a-InGaZnO4, Ga atom (bonded to 4 O; 2.81 Å from the defect) at interstitial H (charge +1; as a hydroxyl; nearest metals Zn at 2.3 Å, Zn at 2.6 Å, Zn at 2.6 Å, Zn at 2.7 Å and Ga at 2.8 Å) by LAK on r²SCAN geometries (remark: such values missed their lab check; a learned potential made the glass) => NQCC C_Q for Ga-71 10.0 MHz